DFT results

Crystal	System	Functional	Remark	Result
non-crystalline Ga-Zn oxide of metal composition Ga:Zn = 5:1	Ga atom (bonded to 4 O at 1.81 to 1.88 Å) (the 2nd highest in coupling of 4 such), defect-free, quenched sample 6	DFT (r2SCAN)	such values missed their lab check; a learned potential made the glass	⁷¹Ga QCC (C_Q) 14.2 MHz; EFG tensor asymmetry 0.47
amorphous oxide with a metal composition of In:Ga:Zn = 3:2:1	Ga atom (bonded to 4 O; to 5 O without the defect; 2.30 Å from the defect) at an O vacancy (charge +2; the missing O was bonded to 1 In and 2 Ga; nearest metals In at 2.3 Å, Ga at 2.3 Å, Ga at 2.4 Å, In at 2.9 Å and In at 3.4 Å)	DFT (r2SCAN)	such values missed their lab check; a learned potential made the glass; includes a lasting rearrangement of the glass	⁷¹Ga QCC (C_Q) 29.5 MHz; EFG tensor asymmetry 0.21
non-crystalline Ga-Zn oxide of metal composition Ga:Zn = 1:1	Ga atom (bonded to 4 O; 3.55 Å from the defect) at interstitial H (charge -1; as H on metal; nearest metals Zn at 1.6 Å, Zn at 2.0 Å, Zn at 3.2 Å, Ga at 3.2 Å and Zn at 3.5 Å)	LAK on r2SCAN geometries	such values missed their lab check; a learned potential made the glass; usually not the lowest form at this charge	⁷¹Ga QCC (C_Q) 11.7 MHz
amorphous In-Ga-Zn oxide (In:Ga:Zn = 2:3:1)	Ga atom (bonded to 5 O; 3.76 Å from the defect) at an O vacancy (charge +2; the missing O was bonded to 1 In and 2 Ga; nearest metals Ga at 1.9 Å, Ga at 2.3 Å, In at 2.5 Å, In at 3.0 Å and Ga at 3.2 Å)	DFT (r2SCAN)	such values missed their lab check; a learned potential made the glass	⁷¹Ga QCC (C_Q) 9.3 MHz; EFG tensor asymmetry 0.72
amorphous In-Ga-Zn oxide (In:Ga:Zn = 1:4:1)	Ga atom (bonded to 4 O; 2.15 Å from the defect) at an O vacancy (charge +2; the missing O was bonded to 1 Ga and 2 Zn; nearest metals Ga at 2.2 Å, Zn at 2.4 Å, Zn at 2.6 Å, Ga at 3.2 Å and Ga at 3.5 Å)	LAK on r2SCAN geometries	such values missed their lab check; a learned potential made the glass; includes a lasting rearrangement of the glass	⁷¹Ga QCC (C_Q) 42.1 MHz
non-crystalline Ga-Zn oxide of metal composition Ga:Zn = 2:1	Ga atom (bonded to 4 O; 3.86 Å from the defect) at an O vacancy (charge +2; the missing O was bonded to 2 Ga and 1 Zn; nearest metals Zn at 2.2 Å, Ga at 2.9 Å, Ga at 3.4 Å, Ga at 3.4 Å and Zn at 3.4 Å)	DFT (r2SCAN)	such values missed their lab check; a learned potential made the glass; includes a lasting rearrangement of the glass	⁷¹Ga QCC (C_Q) -22.5 MHz; EFG tensor asymmetry 0.15
non-crystalline In-Ga oxide of metal composition In:Ga = 1:5	Ga atom (bonded to 4 O at 1.85 to 1.88 Å) (the higher in coupling of 2 such), defect-free, quenched sample 5	DFT (r2SCAN)	such values missed their lab check; a learned potential made the glass	⁷¹Ga QCC (C_Q) 12.5 MHz; EFG tensor asymmetry 0.89
amorphous Ga₂O₃	Ga atom (bonded to 4 O at 1.84 to 1.89 Å) (the higher in coupling of 2 such), defect-free, quenched sample 7	HSE06 on r2SCAN geometries	such values missed their lab check; a learned potential made the glass	⁷¹Ga QCC (C_Q) 20.1 MHz
amorphous Ga-Zn oxide (Ga:Zn = 1:5)	Ga atom (neighbours O at 1.83, 1.84, 1.89 and 1.90 Å; nearest metal Zn at 2.78 Å; 2.92 Å from the defect) at an O vacancy (charge +2; the missing O was bonded to 1 Ga and 2 Zn; nearest metals Zn at 1.8 Å, Zn at 1.8 Å, Ga at 2.9 Å, Zn at 3.1 Å and Zn at 3.5 Å)	DFT (r2SCAN)	such values missed their lab check; a learned potential made the glass	⁷¹Ga QCC (C_Q) 23.7 MHz; EFG tensor asymmetry 0.64
amorphous oxide with a metal composition of In:Ga:Zn = 1:2:1	Ga atom (bonded to 5 O; 3.87 Å from the defect) at an O vacancy holding two H (charge 0; as two H on metals; the missing O was bonded to 2 Ga and 1 Zn; nearest metals Ga at 1.7 Å, Zn at 2.6 Å, Ga at 2.6 Å, Ga at 3.1 Å and Ga at 3.1 Å)	HSE06 on r2SCAN geometries	such values missed their lab check; a learned potential made the glass; includes a lasting rearrangement of the glass	⁷¹Ga QCC (C_Q) 14.7 MHz
amorphous In-Ga oxide (In:Ga = 2:1)	Ga atom (bonded to 6 O; 3.50 Å from the defect) at an O vacancy holding one H (charge +1; as H on metal; the missing O was bonded to 2 In and 2 Ga; nearest metals Ga at 1.8 Å, Ga at 2.6 Å, In at 2.7 Å, Ga at 3.5 Å and Ga at 3.5 Å)	HSE06 on r2SCAN geometries	such values missed their lab check; a learned potential made the glass; includes a lasting rearrangement of the glass	⁷¹Ga QCC (C_Q) -8.8 MHz
amorphous oxide with a metal composition of In:Ga:Zn = 4:2:3	Ga atom (bonded to 4 O; 3.39 Å from the defect) at interstitial H (charge -1; as a hydroxyl; nearest metals Zn at 2.4 Å, In at 2.7 Å, In at 2.8 Å, In at 2.8 Å and Ga at 3.4 Å)	DFT (r2SCAN)	such values missed their lab check; a learned potential made the glass; it may ionize in a larger cell; metals trap two of the electrons, and in HSE06 such forms are almost never as stable as charge +1; includes a lasting rearrangement of the glass	⁷¹Ga QCC (C_Q) -13.9 MHz; EFG tensor asymmetry 0.47
amorphous In-Ga oxide (In:Ga = 1:2)	Ga atom (bonded to 5 O; 3.96 Å from the defect) at an O vacancy holding two H (charge 0; as two H on metals; the missing O was bonded to 3 Ga; nearest metals Ga at 1.9 Å, Ga at 2.3 Å, Ga at 2.7 Å, Ga at 3.0 Å and Ga at 3.3 Å)	HSE06 on r2SCAN geometries	such values missed their lab check; a learned potential made the glass; includes a lasting rearrangement of the glass	⁷¹Ga QCC (C_Q) -26.5 MHz
amorphous oxide with a metal composition of In:Ga:Zn = 1:3:6	Ga atom (bonded to 4 O; 2.48 Å from the defect) at interstitial H (charge -1; as a hydroxyl; nearest metals Zn at 2.5 Å, Ga at 2.5 Å, Zn at 2.5 Å, Ga at 2.7 Å and Zn at 3.0 Å)	HSE06 on r2SCAN geometries	such values missed their lab check; a learned potential made the glass; metals trap two of the electrons, and in HSE06 such forms are almost never as stable as charge +1; includes a lasting rearrangement of the glass	⁷¹Ga QCC (C_Q) 17.8 MHz
amorphous oxide with a metal composition of In:Ga:Zn = 3:1:1	Ga atom (bonded to 4 O; 2.87 Å from the defect) at interstitial H (charge -1; as H on metal; nearest metals In at 1.7 Å, Ga at 2.4 Å, Ga at 2.9 Å, In at 2.9 Å and In at 3.2 Å)	LAK on r2SCAN geometries	such values missed their lab check; a learned potential made the glass; usually not the lowest form at this charge	⁷¹Ga QCC (C_Q) -12.0 MHz
non-crystalline In-Ga oxide of metal composition In:Ga = 1:1	Ga atom (bonded to 4 O; to 5 O without the defect; 3.67 Å from the defect) at an O vacancy holding one H (charge +1; as H on metal; the missing O was bonded to 3 In and 1 Ga; nearest metals In at 2.5 Å, In at 2.5 Å, In at 2.7 Å, Ga at 2.7 Å and In at 3.0 Å)	HSE06 on r2SCAN geometries	such values missed their lab check; a learned potential made the glass; includes a lasting rearrangement of the glass; the sign means little, as η is near 1	⁷¹Ga QCC (C_Q) -16.8 MHz
amorphous Ga-Zn oxide (Ga:Zn = 1:2)	Ga atom (with a share of the trapped electrons; neighbours O at 1.90, 1.93 and 1.98 Å; nearest metal Zn at 2.46 Å; 1.5 Å from the defect) at an O vacancy (charge 0; the missing O was bonded to 1 Ga and 2 Zn; nearest metals Ga at 1.5 Å, Zn at 1.5 Å, Zn at 1.9 Å, Ga at 3.0 Å and Zn at 3.3 Å)	HSE06 on r2SCAN geometries	such values missed their lab check; a learned potential made the glass	⁷¹Ga QCC (C_Q) -26.1 MHz; EFG tensor asymmetry 0.70
amorphous oxide with a metal composition of In:Ga:Zn = 1:3:2	Ga atom (bonded to 4 O; 3.61 Å from the defect) at interstitial H (charge +1; as a hydroxyl; nearest metals Ga at 2.3 Å, Zn at 2.4 Å, Zn at 2.5 Å, Zn at 2.7 Å and Ga at 2.9 Å)	LAK on r2SCAN geometries	such values missed their lab check; a learned potential made the glass; includes a lasting rearrangement of the glass	⁷¹Ga QCC (C_Q) -6.2 MHz
amorphous oxide with a metal composition of In:Ga:Zn = 2:1:3	Ga atom (bonded to 5 O; 2.90 Å from the defect) at interstitial H (charge -1; as a hydroxyl; nearest metals Zn at 2.3 Å, In at 2.5 Å, Zn at 2.6 Å, In at 2.8 Å and In at 2.8 Å)	LAK on r2SCAN geometries	such values missed their lab check; a learned potential made the glass; it may ionize in a larger cell; metals trap two of the electrons, and in HSE06 such forms are almost never as stable as charge +1	⁷¹Ga QCC (C_Q) 17.2 MHz
amorphous oxide with a metal composition of In:Ga:Zn = 4:1:1	Ga atom (with a share of the trapped electrons; neighbours O at 1.88, 1.88 and 1.90 Å; nearest metal In at 2.68 Å; 1.61 Å from the defect) at an O vacancy holding one H (charge -1; as H on metal; the missing O was bonded to 1 In and 2 Ga; nearest metals Ga at 1.6 Å, In at 1.7 Å, Ga at 2.1 Å, In at 3.5 Å and In at 3.6 Å)	DFT (r2SCAN)	such values missed their lab check; a learned potential made the glass; it may ionize in a larger cell; metals trap two of the electrons, and in HSE06 such forms are almost never as stable as charge +1; the sign means little, as η is near 1	⁷¹Ga QCC (C_Q) 11.1 MHz; EFG tensor asymmetry 0.81
amorphous oxide with a metal composition of In:Ga:Zn = 5:1:3	Ga atom (bonded to 5 O at 1.82 to 2.19 Å), defect-free, quenched sample 6	DFT (r2SCAN)	such values missed their lab check; a learned potential made the glass	⁷¹Ga QCC (C_Q) 10.6 MHz; EFG tensor asymmetry 0.75